First-principles data

## In16SnSe7S16 (space group Cmm2)
HSEsol results
calculated energy gap including spin-orbit interaction: 1.84 eV
density: 4.19 g/cc
decomposition energy (negative if stable): 81 meV/atom

## Ti16Ge8O47Te (space group P1)
hybrid DFT (HSE06) results
calculated energy gap including spin-orbit interaction: 3.23 eV
density: 2.60 g/cc
decomposition energy (negative if stable): 67 meV/atom

## Li8HgCd3S8 (space group Cmm2)
hybrid DFT (HSE06) results
calculated energy gap including spin-orbit interaction: 2.75 eV

## CuZn23Mo7TcN32 (space group P1)
r2SCANh results
calculated energy gap including spin-orbit interaction: 1.63 eV
density: 6.00 g/cc
decomposition energy (negative if stable): 19 meV/atom

## Cu4Si4As4SeS3 (space group R3m)
hybrid DFT (HSE06) results
calculated energy gap including spin-orbit interaction: 0.85 eV
density: 4.44 g/cc
decomposition energy (negative if stable): 8 meV/atom

## NiBe16Si16As32 (space group P2)
hybrid DFT (HSE06) results
calculated energy gap including spin-orbit interaction: 1.19 eV

## K24Bi7AuCl48 (space group P-1)
HSEsol results
calculated energy gap including spin-orbit interaction: 2.04 eV
density: 2.88 g/cc
decomposition energy (negative if stable): 13 meV/atom

## LuAg4Sc3S8 (space group R3m)
hybrid DFT (HSE06) results
calculated energy gap including spin-orbit interaction: 2.24 eV

## TlMg7RhSn15O40 (space group P1)
hybrid DFT (HSE06) results
calculated energy gap including spin-orbit interaction: 1.87 eV
decomposition energy (negative if stable): 65 meV/atom

## Zn12Sn12BiAs6P17 (space group P1)
r2SCANh results
calculated energy gap including spin-orbit interaction: 1.21 eV
density: 4.99 g/cc
decomposition energy (negative if stable): 16 meV/atom

## Ga10SbP9 (space group Cm)
hybrid DFT (HSE06) results
calculated energy gap including spin-orbit interaction: 1.30 eV

## Tl31In(P2O7)8 (space group P3)
hybrid DFT (HSE06) results
calculated energy gap including spin-orbit interaction: 2.66 eV